Calculated properties

Within HSE06, substitutional Mo on the Ta site in tetragonal TaZnAl$_2$ (P4/mmm, tetragonal) (1 of 8 replaced) is found to have a density of states within about 0.4 eV of the Fermi energy of 0.354 states/eV per atom.
Within r2SCAN+SOC, substitutional Rh on the Nb site (8-fold site) in Mn5Si3-type Nb$_5$Si$_3$ (1 of 20 replaced) is found to have a density of states within about 0.4 eV of the Fermi energy of 0.677 states/eV per atom.
Within mBEEF, triclinic Ta$_2$Ru$_5$Al$_3$ (P-1, triclinic) is found to have a density of states within about 0.4 eV of the Fermi energy of 0.380 states/eV per atom.
W substituting for V in VIr3 (Pm-3m) (1 in 8) was studied in LDA, where its density of states within about 0.4 eV of the Fermi energy equals 0.686 states/eV per atom.
A neutral vacant Mo site (next to 2 Mo and 6 W) in orthorhombic ordered W$_{0.625}$Mo$_{0.375}$ (Pmm2, orthorhombic) (32-site supercell) was studied in HSE06, where its density of states within about 0.4 eV of the Fermi energy equals 0.386 states/eV per atom.
Within vdW-DF3-opt2, neutral antisite Se on the P sublattice in rhombohedral Y$_8$GaP$_3$Se$_4$ (R-3m, rhombohedral) (32-site supercell) is found to have a density of states within about 0.4 eV of the Fermi energy of 0.332 states/eV per atom.
Substitutional Zn on the Pt site (6-fold site) in monoclinic La$_3$Pt$_4$Ga$_4$ (C2/m, monoclinic) (1 of 12 replaced) was studied in PBEsol, where its density of states within about 0.4 eV of the Fermi energy equals 0.497 states/eV per atom.
Within vdW-DF-cx, a neutral native S interstitial in trigonal NbW$_3$S$_7$Se (P3m1, trigonal) (36-site supercell) (remark: doubtful: the cells may differ in a second way, such as a distortion that only some of them made, so their differences needn't come from the stated change) is found to have a density of states within about 0.4 eV of the Fermi energy of 0.216 states/eV per atom.
A neutral vacant Ge site in tetragonal NbRu$_3$Ge$_2$ (P4/mmm, tetragonal) (24-site supercell) was studied in r2SCAN, where its density of states within about 0.4 eV of the Fermi energy equals 0.567 states/eV per atom.
Within r2SCAN, a neutral interstitial H atom in tetragonal VPt$_{14}$Ni (P4/mmm, tetragonal) (32-site supercell) (remark: doubtful) is found to have a density of states within about 0.4 eV of the Fermi energy of 1.100 states/eV per atom and a total spin moment per cell of 6.078 μB.
Neutral antisite Au on the Y sublattice in orthorhombic Y$_2$AuIn$_8$ (Cmmm, orthorhombic) (33-site supercell) was studied in PBEsol, where its density of states within about 0.4 eV of the Fermi energy equals 0.398 states/eV per atom.
Within BEEF-vdW, orthorhombic Ag$_3$Au$_3$Cu (Imm2, orthorhombic) is found to have a density of states within about 0.4 eV of the Fermi energy of 0.264 states/eV per atom.
Within r2SCAN, a neutral interstitial B atom in tetragonal Zr$_4$Zn$_3$Al (P4/mmm, tetragonal) (32-site supercell) is found to have a density of states within about 0.4 eV of the Fermi energy of 0.602 states/eV per atom.
Within rVV10, In substituting for Sn (site 1 of 3) in Sn5Te6 (C2/m) (1 in 15) is found to have a density of states within about 0.4 eV of the Fermi energy of 0.498 states/eV per atom.
cubic MgLaRh$_4$ (F-43m, cubic) was studied in r2SCAN, where its density of states within about 0.4 eV of the Fermi energy equals 0.902 states/eV per atom.
Within HSE06, substitutional Fe on the Ni site in monoclinic NbNi$_2$Al$_5$ (C2/m, monoclinic) (1 of 8 replaced) is found to have a density of states within about 0.4 eV of the Fermi energy of 0.200 states/eV per atom.
A neutral O interstitial in Hf3TaSe8 (P-3m1) (36-atom cell) was studied in MS-PBEl, where its density of states within about 0.4 eV of the Fermi energy equals 0.219 states/eV per atom.
tetragonal ZrVN$_2$ (I4$_1$/amd, tetragonal) was studied in PBEsol (remark: not the ground state), where its density of states within about 0.4 eV of the Fermi energy equals 0.688 states/eV per atom, its spin polarization near the Fermi level equals 33.54 % and its max. atomic spin moment m$_s$ equals 0.826 μB.
A neutral vacant W site (site 1 of 4) in tetragonal V$_5$W$_{11}$ (P4/mmm, tetragonal) (32-site supercell) was studied in PBEsol, where its density of states within about 0.4 eV of the Fermi energy equals 0.661 states/eV per atom.
Within r2SCAN+rVV10, substitutional Re on the Mn site in tetragonal Ti$_2$MnPd$_9$ (P4/mmm, tetragonal) (1 of 4 replaced) is found to have a density of states within about 0.4 eV of the Fermi energy of 0.377 states/eV per atom, a spin polarization near the Fermi level of 12.52 %, a total spin moment per cell of 14.38 μB and a max. atomic spin moment m$_s$ of 4.375 μB.
Within PBEsol, a neutral native P interstitial in monoclinic CrPO$_4$F (C2/c, monoclinic) (28-site supercell) is found to have a density of states within about 0.4 eV of the Fermi energy of 0.068 states/eV per atom, a spin polarization near the Fermi level of 99.97 %, a total spin moment per cell of 13 μB and a max. atomic spin moment m$_s$ of 3.180 μB.
monoclinic Ta$_3$Nb$_8$ (C2/m, monoclinic) was studied in PBEsol, where its density of states within about 0.4 eV of the Fermi energy equals 1.375 states/eV per atom.
Within HSE06, substitutional Zn on the Au site (next to 10 Mg) in tetragonal Mg$_5$Au$_3$ (I4/mcm, tetragonal) (8.33% Zn doping) is found to have a density of states within about 0.4 eV of the Fermi energy of 0.225 states/eV per atom.
A neutral vacant Ti site (next to 3 C) in rhombohedral Ti$_5$Al$_2$CN$_2$ (R-3m, rhombohedral) (40-site supercell) was studied in optPBE-vdW, where its density of states within about 0.4 eV of the Fermi energy equals 0.575 states/eV per atom.
A neutral vacant N site (site 1 of 8) in triclinic HfTa$_2$Nb$_5$N$_8$ (P1, triclinic) (32-site supercell) was studied in r2SCAN, where its density of states within about 0.4 eV of the Fermi energy equals 0.254 states/eV per atom.
Within HSE06, neutral antisite S on the Se sublattice (next to 2 Nb and 1 Pd) in monoclinic PdNb$_2$S$_2$Se$_4$ (C2/m, monoclinic) (27-site supercell) is found to have a density of states within about 0.4 eV of the Fermi energy of 0.126 states/eV per atom.
Within r2SCAN, Pb substituting for Ag (10-fold site) in LaAg9Zn3 (P-1) (1 in 18) is found to have a density of states within about 0.4 eV of the Fermi energy of 0.366 states/eV per atom.
Within HSE06, cubic ScRuNiZn (F-43m, cubic) is found to have a density of states within about 0.4 eV of the Fermi energy of 0.425 states/eV per atom.
Neutral antisite Sb on the Se sublattice in triclinic Sb$_6$S$_2$Se$_2$Te$_5$ (P-1, triclinic) (30-site supercell) was studied in HSE06+D3(BJ), where its density of states within about 0.4 eV of the Fermi energy equals 0.251 states/eV per atom.
Within rMS-RPBEl, Sc substituting for Y in YRhSb (F-43m) (1 in 8) is found to have a density of states within about 0.4 eV of the Fermi energy of 0.868 states/eV per atom.
Within LDA, a neutral Mg vacancy in Ba2SrMgO (P4/mmm) (30-atom cell) is found to have a density of states within about 0.4 eV of the Fermi energy of 0.768 states/eV per atom.
Substitutional Cd on the Mg site (8-fold site) in tetragonal Mg$_4$Au$_5$Cu (P4/mmm, tetragonal) (1 of 16 replaced) was studied in MS-PBEl, where its density of states within about 0.4 eV of the Fermi energy equals 0.267 states/eV per atom.